First-principles data

Compound & Space group & Method & E$_f$ [eV/atom] \\
\hline
Co$_6$Zn$_2$CN & No. 123 & r²SCAN & 0.03 \\
In$_2$SCl$_4$ & No. 2 & r²SCAN+rVV10 & -1.29 \\